DFT results

Compound  Space group  Method  Fermi-level density of states [per eV per atom]
PrTbYb₂S₆ (praseodymium terbium ytterbium sulfide)  P2₁/m  r²SCAN+rVV10  0.49
LaPd₆Si₄ (lanthanum palladium silicide)  P6̄m2  r2SCAN meta-GGA  0.40
Sc-Rh-Ir compound Sc₅Rh₄Ir  P4/mmm  r2SCAN meta-GGA  0.26
Pd3PtAl3Ge  R3  r2SCAN meta-GGA  0.22